Crystal; Symmetry; Functional; Resistivity × MFP, worst axis [×10⁻¹⁶ Ω m²]
Ba2Ni2Au; Immm; r2SCAN; 57.3